Calculated properties

* beta-Ga2O3 in C2/m, Bi substitutional on Ga, charge +1, spin 1/2, on the Ga site with 6 O at a mean 2.00 Å, about Cs symmetry, nucleus: Ga with 4 O at 1.81 to 1.85 Å, 3.44 Å from the atom with the most spin, mean of 2 alike: HSE06 (remark: the isotropic part lacks core polarization) smallest-magnitude principal value of the ⁶⁹Ga hyperfine tensor 11.6 MHz, intermediate-magnitude principal value of the ⁶⁹Ga hyperfine tensor 11.9 MHz, ⁶⁹Ga A-tensor eigenvalue of largest magnitude 17.8 MHz
* Fe(110) surface with an adatom, reaction Fe* + 2 HCl(g) + CO(g) → FeCl2(CO)(g) + H2(g) at the added Fe atom (originally bonded to 4 Fe), periodic surface cell, 1.44 nm² in area: RPBE//r2SCAN+rVV10 (remark: not checked against measurements) overall reaction energy per removed atom -0.96 eV
* Br-substituted m-WO3(001), initially bare, with 2.8 O per nm² removed and 2 Br added for each, periodic surface cell, 1.08 nm² in area: RPBE//r2SCAN+rVV10 shift of the vacuum level from the unmodified surface, relative to the potential deep in the slab 0.05 eV
* surface reaction SiH2_ads → SiH_ads + H_ads on single-crystal Rh(100): harmonic transition-state theory on optB88-vdW//rev-vdW-DF2 (remark: the same calculation in rev-vdW-DF2 missed its lab check on barriers; no saddle, as the path falls straight to the products; a reactant or product has no intact minimum) log₁₀(k_−1/s⁻¹), reverse step, per site with θ = 1 for each reacting adsorbate, T = 300 °C -0.2